| Crystal | Case | Functional | Remark | C_Q (e²qQ/h) of ¹⁷O [MHz] |
|---|---|---|---|---|
| InGaZnO4 (amorphous, low density, 5.53 g/cm³) | O atom (bonded to 1 In and 2 Zn; 3.46 Å from the defect) at an O vacancy holding one H (charge +1; as H on metal; the missing O was bonded to 1 In and 2 Zn; nearest metals Zn at 1.5 Å, Zn at 1.6 Å, In at 2.5 Å, Ga at 2.9 Å and Zn at 3.4 Å) | HSE06 on r²SCAN geometries | such values missed their lab check; a learned potential made the glass | 5.44 |